* amorphous In-Zn oxide (In:Zn = 1:2), 13 O atoms (those within 4 Å of the defect) at an O vacancy holding one H (charge +1; as H on metal; the missing O was bonded to 1 In and 3 Zn; nearest metals Zn at 1.9 Å, Zn at 1.9 Å, In at 2.4 Å, Zn at 2.8 Å and In at 3.0 Å): DFT (r2SCAN) (remark: not checked against measurements; a learned potential made the glass; includes a lasting rearrangement of the glass; without the cell's charged background, about 0.2 eV higher per unit of positive charge) mean initial-state ΔE_B(O 1s) relative to the same atoms with no defect -0.11 eV
* bare (-111) surface of monoclinic ZrO2, surface O atom (bonded to 3 Zr, and to Ti of the adsorbate; 1.1 Å below the adsorbate-free surface's top heavy atom) beside reacted Ti(OiPr)4 (split into C9H21O3Ti (on O and Zr) and C3H7O (on Zr)), adsorbed at a surface density of 0.56 × 10¹⁴ per cm²: PBEsol ΔSCF on r2SCAN+rVV10 geometries (remark: its lab check passed, but had no case like this; other products may be lower) E_B(O 1s) (adsorbate-free surface E_vac = 0, calibrated to one experimental line) 535.35 eV, O 1s core-level shift with respect to the substrate line 0.01 eV
* (Ca, Si) co-doped layered hexagonal Al0.75Sc0.25N with 4.17% Ca and 4.17% Si on the cation sites, layers held flat, no applied stress, one SQS realization with cell contents Al32Sc12Si2Ca2N48: HSE06 on r2SCAN+rVV10 geometries (remark: not checked against measurements) valence band offset relative to the wurtzite phase (anion-aligned) 0.91 eV, ΔE_c relative to wurtzite (anion-aligned) -0.20 eV
* alpha-aluminum oxide [R-3c], Ni interstitial (Ni(i)), charge +1, spin 1/2, about Ci symmetry, nucleus: Al with 6 O at 1.84 to 1.99 Å, 3.68 Å from the atom with the most spin, mean of 2 alike: DD-PBE0 on HSE06 geometries net unpaired spin inside the atomic Voronoi polyhedron 0.001 electrons
* bulk solid phase of NiF2 [P42/mnm], etch reaction NiF2(s) + 2 C2H6(g) → Ni(C2H5)2(g) + 2 HF(g): RPBE//r2SCAN+rVV10 (remark: only r2SCAN+rVV10 has a lab check's verdict) overall reaction energy per atom removed 3.26 eV
* β-Si3N4(10-10) with 4.5 NH2 and 4.5 NH per nm², etch step (*N)2SiF2 + HF(g) + H2O(g) → (*N)SiF3 + *NH + H2O(g) (HF breaking the Si-N back bond, with H2O as the proton's relay; once the site has reacted with 1 HF), 1.32 nm² cell: RPBE//r2SCAN+rVV10 (remark: not checked against measurements; other bonds change too) overall reaction energy at the best site identified (reactants and products both separated) -0.79 eV
* (101) surface of α-cristobalite SiO2 with a single-silanol density of 4.9 nm⁻², C atom (bonded to H, 2 C and Sc; C-C 1.42 Å, C-Sc 2.46 Å; one of 8 alike) of intact adsorbed Sc(MeCp)3, adsorbed at a surface density of 0.61 × 10¹⁴ per cm²: r2SCAN ΔSCF on r2SCAN+rVV10 geometries (remark: its lab check passed, but had no case like this; partly dissociated, with a bond stretched by over 18%) E_B(C 1s) (adsorbate-free surface E_vac = 0, calibrated to one experimental line) 289.15 eV
* vacant O site in amorphous In–Ga oxide (In:Ga = 1:2), 4-site average, local environment of the O site: 3 Ga: hybrid DFT (HSE06) (remark: a learned potential made the glass; not checked against measurements) minimum single-hop barrier for vacancy migration, q = +2 0.67 eV
* freestanding (111)-oriented nonpolar Pbcn Hf0.5Zr0.5O2 thin film with a thickness of 5 cation layers, 1 HF adsorbed on each side of the slab per 48 Å² cell, Hf and Zr on alternating planes, indexed to a 4.9 × 5.7 × 5.2 Å bulk cell: r2SCAN+rVV10 (remark: not checked against measurements; it may have no barrier to the lower form; only metastable) surface energy (mean of both faces, relative to the crystal and free HF at 0 K) 0.75 J m⁻², E_form from bulk monoclinic P21/c and free molecular HF at 0 K 357.1 meV per cation, energy relative to the most stable structure found for this film 66 meV per cation
* 2H-aluminum nitride, vacancy-Ge pair (VAl–GeAl), charge 0, spin 1, about C1 symmetry, nucleus: Al with 4 N at 1.87 to 1.89 Å, 1.87 Å from the atom with the most spin, the lower in isotropic coupling's size of 2 such: hybrid DFT (HSE06) aluminum-27 nuclear quadrupole coupling eQV_zz/h -2.98 MHz, η_EFG 0.82, net unpaired spin inside the atomic Voronoi polyhedron 0.001 electrons, s-orbital spin population in the atom's PAW sphere -0.003 electrons, spin-up minus spin-down p occupation in the atom's PAW sphere -0.005 electrons, d-orbital spin population in the atom's PAW sphere 0.005 electrons
* HfSiO4 (hafnium silicate) [I41/amd], Co incorporated on the Hf sublattice (CoHf), μ_tot(q = 0) = 5 μB, μ_tot(q = -1) = 4 μB: HISS (remark: such values missed their lab check) free-to-bound emission linewidth at 0 K (electron capture in charge state 0) 0.62 eV
* ZrB2 (zirconium diboride) [P6/mmm], Mg interstitial (Mg(i)): RPBE on r2SCAN geometries (remark: not checked against measurements; may not be converged with the cell's size; it pushes an atom of B off its site) solution energy of Mg relative to bulk Mg 9.92 eV
* bixbyite In2O3 [Ia-3], Te on O's site, net spin 1 μB at charge +5 and 0 μB at charge +4: HISS (remark: one charge is never the lowest (negative U); it has rearranged away from the named sites; an unsure charge correction; such values missed their lab check) vertical emission energy for radiative capture of an electron by the defect in charge state +5 1.51 eV
* conversion of Ta(CH3O)4(NH)* + H* to Ta(CH3O)3(NH)* + CH3OH* on the N termination of ε-TaN(10-11): harmonic transition-state theory on rev-vdW-DF2 (remark: this method missed its lab check on barriers; only an estimate, as no saddle converged) log10 of the forward rate constant in s⁻¹ at 200 °C, per site at unit coverages 2.8, log10 of the forward rate constant in s⁻¹ at 300 °C, per site at unit coverages 5.1, log10 of the forward rate constant in s⁻¹ at 400 °C, per site at unit coverages 6.7, log10(k_rev/s⁻¹) at 300 °C, per site at unit coverages 10.1
* ZrN [Fm-3m], Rh migration by the vacancy mechanism, on Zr's site, paired with a vacancy of Zr: DFT (r2SCAN) Q_Bader(Rh), lowest-energy state -0.06 e, magnetic moment of the rhodium atom in the minimum-energy configuration 0 μB, defect relaxation volume in the ground state -0.6 Å3, shortest Rh–N interatomic distance in the most stable configuration 2.08 Å, shortest Rh–Zr interatomic distance in the most stable configuration 2.58 Å
* perovskite BaTiO3 with 1 La for Ba and 1 Al for Ti in 8 formula units, one quasi-random cell, stress-free, space group R3m, pseudocubic axes a ≤ b ≤ c: r2SCAN+rVV10 (remark: this method missed its lab check; the cell is polar, so this may be a frozen ferroelectric's response) soft-mode wavenumber along a 86 cm⁻¹, b-axis soft-mode frequency 86 cm⁻¹, soft-mode frequency (E ∥ c) 86 cm⁻¹, fractional soft-mode contribution to ε_ion along a 0.15, soft-mode fraction of the ionic dielectric constant along b 0.15, soft-mode share of the c-axis lattice permittivity 0.15
* the reaction TiCl4* → TiCl3* + Cl* on Al-terminated γ-TiAl(110) precovered with 8.8 Cl per nm², 1.37 nm² cell: r2SCAN+rVV10//rev-vdW-DF2 (remark: the same calculation in rev-vdW-DF2 missed its lab check on clean surfaces' barriers; the surface itself rearranges; the energy of spin polarization is rev-vdW-DF2's; the layer has a lower arrangement that the search missed; the layer rearranges into a higher form than its reference, and a lower one may exist; the search may have missed a lower arrangement of the layer; may include a further rebuilding of the surface; the layer is metastable; only an estimate, as no saddle converged; the slab's lower magnetic state isn't used) forward barrier E_a,fwd, referenced to the adsorbed reactant 2.59 eV
* low-density amorphous structure of InGaZnO4 at 5.53 grams per cubic centimetre, O atom (neighbours Ga at 1.81 Å (which has 4 O), Zn at 1.88 Å (4 O), Zn at 1.95 Å (4 O)), defect-free, melt-quenched sample 6, broadened by 1 eV, energy scale aligned to the experimental peak of ZnO: r2SCAN with a full core hole (remark: not checked against measurements; a learned potential made the glass) O K-edge XANES peak cross-section (only peak) 1.15 Mb
* zinc-blende ZnS(110), with one H2S for each top Zn, a third of them split into SH and H, band of the S-H stretch of weakly hydrogen-bonded SH bonded to three Zn (one mode per cell) at the reacting site before the step S-H* + HfCl4 → S-HfCl3* + HCl, 1.2 nm² cell: r2SCAN+rVV10 harm. freq. 2551 cm⁻¹, vibrational wavenumber in the harmonic approximation with hydrogen exchanged for deuterium 1832 cm⁻¹
* C2H4 adsorbed on Si-terminated PtSi(011) (axes b < a < c) carrying 15.8 preadsorbed Si per nm², supercell area of 1.58 nm²: RPBE//rev-vdW-DF2 (remark: the same calculation in rev-vdW-DF2 missed its lab check on clean surfaces; the surface itself rearranges; the layer rearranges into a higher form than its reference, and a lower one may exist; the search may have missed a lower arrangement of the layer) binding energy to the surface (negative if bound) -1.12 eV, adsorption energy difference from the bare surface (positive if weaker) 0.20 eV
* cubic yttria, H-Ge pair (H(i)–Ge(Y)), most favourable atomic arrangement for each defect charge: DFT (r2SCAN) (remark: the pair may not be bound; not checked against measurements) lowest principal elastic dipole moment at charge -2 and E_F = E_v (positive sign: defect expands the lattice) 5.5 eV, middle of the three eigenvalues of the elastic dipole P, charge state q = -2, Fermi level pinned at the VBM, P > 0 for expansion 10.9 eV, P_1 in the -2 charge state for E_F = E_v (elastic dipole principal values ordered P_1 ≥ P_2 ≥ P_3, positive for dilatation of the crystal) 13.2 eV
* ZnF2(101), reaction Zn* + 2 F* + SiCl4(g) → Zn vacancy + ZnFCl(g) + SiFCl3(g) at a top Zn atom (originally bonded to 5 F), 1.32 nm² cell: ωB97M-V//r2SCAN+rVV10 (remark: r2SCAN+rVV10 missed its lab check on which materials etch) overall reaction energy per atom removed 2.40 eV
* the reaction N2H4* → NH2NH* + H* on Mo(321) precovered with 2.4 (Cp) per nm², 1.67 nm² cell: RPBE//rev-vdW-DF2 (remark: the layer has a lower arrangement that the search missed) forward barrier E_a,fwd, referenced to the adsorbed reactant 0.48 eV, E_a of the reverse step, with the products adsorbed apart as the reference 1.19 eV
* cubic gallium arsenide, S-O pair (SAs–OAs), charge +1, spin 1/2, about Cs symmetry, nucleus: Ga with 4 As at 2.45 Å, 4.08 Å from the atom with the most spin, mean of 2 alike: r2SCAN on HSE06 geometries (remark: this charge is never the stable one; the isotropic part lacks core polarization; in a test radical the isotropic part was over 25% off the all-electron value) ⁶⁹Ga isotropic hyperfine coupling 81.0 MHz, axial hyperfine coupling constant b of ⁶⁹Ga (with A∥ = a + 2b) 6.62 MHz
* P42/nmc-phase Hf0.5Zr0.5O2 whose cation sites are 3.12% Sc and whose anion sites are 1.56% H, no applied stress, one SQS realization with cell contents Zr16Hf15ScO63H: DFT (LDA) (remark: the same calculation in r2SCAN+rVV10 missed its lab check; functionals disagree widely) mean strain-clamped static permittivity, electronic plus ionic 44.8, lowest eigenvalue of the clamped static dielectric tensor 19.6, middle principal static relative permittivity at fixed strain 56.8, largest principal static dielectric constant at fixed strain 58.1
* methylated silica glass (SiCOH) with three Si atoms per methyl group (simulation cell Si30C10O55H30), reaction Si-CH3 + CH3OH → Si-OCH3 + CH4 of one molecule with one Si-CH3 bond, one bond chosen as representative, 1.84 Å long, coordination 3 O + 1 C at the attacked Si and 3 H + 1 Si at the leaving C, angles to the bond at that C 109°, 111°, 112°: transition-state theory on r2SCAN+rVV10 (remark: not checked against measurements; the glass is a bond-switching model; may be several orders of magnitude too high; no tunnelling or back reaction) log₁₀ k (k in s⁻¹, from the reactant complex, 25 °C) -18.2, log10(r/s⁻¹) for the per-bond rate r at 25 °C and an equilibrium gas pressure of 1 bar -21.0
* non-crystalline SiBCN with 8 atom % H (represented by Si28B24N54C8H10), reaction B-C + CH3OH → B-OCH3 + H-C of one molecule with one B-C bond, for one 1.64 Å bond between the attacked B (bound to 1 N, 2 C) and the leaving C (bound to 2 B, 2 Si, at 91°, 117° and 121° to the bond), selected for a low-energy transition state: r2SCAN+rVV10 (remark: this method missed its lab check on reaction energies; the glass is a bond-switching model; this glass's gap and easiest reactions may be those of defects; the molecule splits at another bond first) energy of reaction from the separated gas molecule and glass, negative when energetically favored -2.08 eV
* Ruddlesden-Popper Sr4Ti3O10 supercell (2 f.u.) containing 1 K on the Sr sublattice and 1 Ta on the Ti sublattice, lowest-energy ordering found, relaxed to zero stress, SG C2, in-plane axes of the ideal Ruddlesden-Popper cell labeled a ≤ b: PBEsol on r2SCAN+rVV10 geometries (remark: not checked against measurements) mean O Born charge Z* parallel to a -3.03 e, average Z*_bb(O) -3.03 e, average Born effective charge of O along the c axis -2.69 e
* Ir atom inserted into amorphous La2Si2O7, mean of per-cell minimum-energy sites: DD-PBE0 on r2SCAN geometries (remark: not checked against measurements; a learned potential made the glass) trap level E_t − E_v (3+/2+) 2.79 eV, trap level E_t − E_v (2+/+) 3.37 eV, trap level E_t − E_v (+/0) 4.28 eV, trap level E_t − E_v (0/-) 4.68 eV
* Al(CH3CH(CH2)CH3)3 adsorbed on Al-terminated RuAl(100) precovered with 1.2 chd per nm², 1.61 nm² cell, chd: 1,3-cyclohexadiene: r2SCAN+rVV10//rev-vdW-DF2 (remark: the same calculation in rev-vdW-DF2 missed its lab check on clean surfaces; it binds differently on the clean surface) adsorption energy difference from the bare surface (positive if weaker) 0.76 eV
* the reaction SiH3CH3* → SiH2CH3* + H* on Si-terminated IrSi(011) (axes b < a < c) precovered with 2.5 CH2CHCH2 per nm², 1.57 nm² cell: RPBE//rev-vdW-DF2 (remark: any barrier to entering the layer is left out) apparent activation energy relative to the gas-phase reactant 1.05 eV
* the reaction WO2Cl2(g) + 3/2 HCHO(g) → W(s) + 3/2 CO2(g) + 2 HCl(g) + 1/2 H2O(g): r2SCAN+rVV10//rev-vdW-DF2 (remark: this method missed its lab check, putting depositions too far uphill) electronic energy change of the reaction, ΔE 0.13 eV, ΔG at 200 °C with each gas at 1 bar -0.68 eV, ΔG at 300 °C with each gas at 1 bar -0.84 eV, ΔG at 400 °C with each gas at 1 bar -1.00 eV